## CHCHCHC(CH)CHC on the (0001) surface of ruthenium
optB88-vdW//rev-vdW-DF2 results
remark: the same calculation in rev-vdW-DF2 missed its lab check
ΔEf [CH₄(g)/H₂(g) reference]: 6.21 eV

## AlHI₂* dissociation to AlHI* + I* on the CoAl(110) surface exposing both Al and Co
rev-vdW-DF2 results
remark: this method puts whole depositions too far uphill; an adsorbate has partly split
reaction energy for separately adsorbed reactants and products: -0.42 eV

## antipolar orthorhombic (Pbca) Hf0.5Zr0.5O2 with Sc on 6.25% of the cation sites and compensating vacancies on 1.56% of the O sites, clamped to the polar phase's (001) plane at -1% biaxial strain, in its own lowest orientation, one quasi-random Hf15Zr15Sc2O63 cell
LDA results
remark: not checked against measurements
short lattice constant of the pseudocubic cell: 4.946 Å
median of the three pseudocubic lattice parameters: 5.053 Å
largest of the three pseudocubic cell lengths: 5.135 Å

## amorphous 1:1:4 indium-gallium-zinc oxide, O atom (bonded to 2 In, 1 Ga and 1 Zn; 2.72 Å from the defect) at interstitial H (charge -1; as H on metal; nearest metals Ga at 1.6 Å, Zn at 2.6 Å, Zn at 2.9 Å, Zn at 3.0 Å and Zn at 3.0 Å)
HSE06 on r2SCAN geometries results
remark: such values missed their lab check; a learned potential made the glass; usually not the lowest form at this charge
C_Q (e²qQ/h) of ¹⁷O: -1.68 MHz

## clean (010)-oriented NiSi surface (Pnma convention, b shorter than a and c), surface Ni atom (bonded to 4 Si, and to Cl and W of the adsorbate; 0.4 Å above the adsorbate-free surface's top heavy atom) beside reacted WCl6 (split into Cl4W (on Ni and Si) and 2 × Cl (on Si)), surface concentration Γ = 0.89 nm⁻²
r2SCAN ΔSCF on r2SCAN+rVV10 geometries results
remark: its lab check passed, but had no case like this; the thin slab distorts; the surface is metastable, as it has a lower form; its calibration, in a metal, may not carry over; other products may be lower
EB(Ni 2p3/2) (EF = 0, calibrated to one experimental line): 853.00 eV

## amorphous Si3N4 with 4.3 NH2 and 4.3 NH per nm², reaction NH2* + FC6H4NH2 → C6H5FN* + NH3, 1.16 nm² cell, gas at 10 Pa
transition-state theory on optB88-vdW//r2SCAN+rVV10 results
remark: r2SCAN+rVV10 missed its lab check on sticking probabilities; its edge-sharing tetrahedra may be unusually reactive; one patch of a glass that a learned potential made; the slab has a lower form; with estimated vibrations
log10 of the backward rate constant (s⁻¹) at 250 °C: -3.0
log10 of the reactive uptake coefficient at 250 °C: -13.4

## 4H-SiC (space group No. 186), P-vacancy pair (PC–VSi), h site of C, k site of Si, net magnetization 1 μB in the -2 charge state and 0 μB in the -3 charge state, -3 charge state in a metastable structure
r2SCAN results
remark: the same atoms are lower as another defect; such energies were too low in their lab check
vertical optical transition energy for electron ionization at q = -3: 0.40 eV
Eem^vert (h⁺ capture, initial q = -3): 2.21 eV

## alpha-quartz SiO₂, Pd substituting for Si (PdSi), overall spin moment 0 μB when the defect charge is -2, 1 μB when it is -3
r2SCAN results
remark: a lower electronic state was found; an unsure charge correction; one vibration describes it poorly; one charge would lose its carrier to a band; a lower state was found; from an extrapolated curve; such barriers missed their lab check, and real ones can be far lower
Marcus activation energy for electron capture by the defect in charge state -2: 0.61 eV
Eb (Marcus), hole capture, q = -3: 2.47 eV

## substitutional N at the O site in a-InGaZnO with In:Ga:Zn = 3:1:1, O site, first shell in the undefected cell: 2 Zn at 2.00, 2.06 Å + 2 In at 2.12, 2.21 Å
HISS results
remark: a learned potential made the glass; not checked against measurements, and a related check on crystals missed; a single hole may be bound too weakly; one site in one model
charge-state transition level (+1/0) under the CBM: 0.95 eV
charge-state transition level (0/−1) under the CBM: 1.04 eV
charge-state transition level (+1/0) referenced to the VBM: 2.06 eV
charge-state transition level (0/−1) referenced to the VBM: 1.96 eV

## dimerized Si(100) (2×1) carrying 3.4 F atoms/nm² on former Cl sites of an adlayer of one Cl per dimer atom, recoil ejection of F from the surface, T = 0 K, cell area A = 1.18 nm², E_recoil = 6.889 eV, outward and ⊥ surface, F bound to 1 surface Si, height −0.42 Å relative to the topmost atom, single trajectory
r2SCAN molecular dynamics results
kinetic energy of F along the surface normal at t = 6.74 fs: 5.21 eV
kinetic energy of F along the surface normal at t = 14.9 fs: 3.26 eV
kinetic energy of F along the surface normal at t = 25.32 fs: 1.89 eV
kinetic energy of F along the surface normal at t = 36.3 fs: 1.24 eV
kinetic energy of F along the surface normal at t = 52.45 fs: 0.84 eV
kinetic energy of F along the surface normal at t = 71.13 fs: 0.67 eV

## an isolated pair of neutral As and Pb atoms, lowest electronic state found, head-on collision, by centre-of-mass energy
scalar-relativistic r2SCAN results
remark: not checked against measurements; lacks spin-orbit coupling, which matters here
classical turning point at 1 eV: 1.928 Å
classical turning point at 3 eV: 1.843 Å
classical turning point at 10 eV: 1.670 Å
classical turning point at 30 eV: 1.450 Å
classical turning point at 100 eV: 1.181 Å

## decomposition of surface-bound CH₃CH(CH₃)OH to surface-bound CH₃CH(CH₂)OH and hydrogen adatom on Rh(111)
RPBE//rev-vdW-DF2 results
forward barrier Ea,fwd, referenced to the adsorbed reactant: 0.92 eV
saddle-point energy with respect to the gaseous reactant: 0.98 eV